According to r2SCAN+rVV10, the band of the Si-O stretch of OH bonded to La and Si (one mode per cell) at the reacting site after the step La-O-H* + Hf(NMe2)4 → La-O-Hf(NMe2)3* + HNMe2 (earlier: LaCp3 binds at O-H and loses Cp as CpH, then H2O replaces the grafted group's Cp with OH, releasing CpH (twice)) on α-cristobalite SiO2(101) surface with 4.9 single silanol groups per nm² (1.6 nm² surface cell) (remark: such values missed their lab check in r2SCAN+rVV10; other bonds also changed, which the equation doesn't show; the product may have lower forms) has a harmonic wavenumber of 869 cm-1 and a harmonic wavenumber with D in place of H of 867 cm-1. At the PBEsol level, the band of the rock of CH3 bonded to N (mixed with the antisymmetric N-C stretch of CH3 bonded to N; the 4th highest in wavenumber of 4 such; one mode per cell) at the reacting site after the step N-H* + SiMe2(NMe2)2 → N-SiMe2(NMe2)* + HNMe2 on β-Si3N4(0001) with NH2 and NH coverages of 6.0 and 6.0 nm⁻² (1.5 nm² surface cell) (remark: such values missed their lab check in r2SCAN+rVV10; the product may have lower forms) shows a harmonic wavenumber of 1038 cm-1.